{"compound": "methylated amorphous SiO2 with 2.8 × 10¹⁴ Si-CH3/cm² and 1.4 × 10¹⁴ OH/cm² (SiOCH model)", "system": "reaction [C4H9O3P]H* + RuCp2 → [C4H9O3P]Ru(C5H5)* + CpH (RuCp2 = bis(cyclopentadienyl)ruthenium) at a full inhibitor layer of butylphosphonic acid (bound by BuPO3H2 + OH* → PC4H10O3* + H2O; 0.7 per nm²), surface cell area 1.45 nm², p = 10 Pa", "method": "transition-state theory on optB88-vdW//r2SCAN+rVV10", "remark": "not checked against measurements; one patch of a glass that a learned potential made; the slab may have a lower form; with estimated vibrations", "Arrhenius activation energy at 250 °C, relative to the adsorbed state [eV]": 1.94, "log k (base 10, k in s⁻¹) for the surface reaction from the adsorbed state at 250 °C": -6.7, "log10 of the backward rate constant (s⁻¹) at 250 °C": 5.6, "Ea,des of the gaseous product at 250 °C (Arrhenius) [eV]": 1.18, "lg(k_des/s⁻¹) for gaseous product desorption, T = 250 °C": 7.2, "log10 of the fraction of impinging molecules that react at 250 °C": -15.1}
{"compound": "NH2/NH-terminated amorphous Si3N4 (4.3 NH2/nm², 4.3 NH/nm²)", "system": "reaction N-H* + MoO2Cl2 → N-MoO2Cl* + HCl at a full inhibitor layer of methanesulfonic acid (bound by MeSO3H + NH2* → CH3SO3* + NH3; 3.4 per nm²), less one molecule per cell,, surface cell area 1.16 nm², p = 10 Pa", "method": "transition-state theory on optB88-vdW//r2SCAN+rVV10", "remark": "not checked against measurements; its edge-sharing tetrahedra may be unusually reactive; one patch of a glass that a learned potential made; the slab has a lower form; with estimated vibrations", "Arrhenius activation energy at 400 °C, relative to the adsorbed state [eV]": 1.60, "log k (base 10, k in s⁻¹) for the surface reaction from the adsorbed state at 400 °C": 1.2, "log10 of the backward rate constant (s⁻¹) at 400 °C": 7.5, "lg(k_des/s⁻¹) for gaseous product desorption, T = 400 °C": 13.1, "log10 of the fraction of impinging molecules that react at 400 °C": -8.4}
{"compound": "bare tungsten(110)", "system": "reaction HfCl4 → HfCl3* + Cl* at a full inhibitor layer of 3-hexyne (bound by hexyne → C6H9* + ½ H2; 3.4 per nm²), less one molecule per cell,, surface cell area 1.48 nm², p = 10 Pa", "method": "transition-state theory on optB88-vdW//r2SCAN+rVV10", "remark": "not checked against measurements; from a constrained structure, not a true saddle; the top may be a constrained point on the way into the layer; with estimated vibrations", "Arrhenius activation energy at 250 °C, relative to the adsorbed state [eV]": 0.30, "log k (base 10, k in s⁻¹) for the surface reaction from the adsorbed state at 250 °C": 9.2, "log10 of the backward rate constant (s⁻¹) at 250 °C": 1.1, "log10 of the fraction of impinging molecules that react at 250 °C": -2.4}
{"compound": "bare ruthenium(0001)", "system": "reaction [C2H5S]* + HfCl4 → Cl* + [C2H5S]HfCl3 at a full inhibitor layer of diethyl sulfide (bound by Et2S → C2H5S* + C2H5*; 2.5 per nm²), surface cell area 1.57 nm², p = 10 Pa", "method": "transition-state theory on rev-vdW-DF2//r2SCAN+rVV10", "remark": "not checked against measurements; from a constrained structure, not a true saddle; the products lie above the transition state; with estimated vibrations", "Arrhenius activation energy at 250 °C, relative to the adsorbed state [eV]": 1.98, "log k (base 10, k in s⁻¹) for the surface reaction from the adsorbed state at 250 °C": -6.0, "log10 of the fraction of impinging molecules that react at 250 °C": -10.7}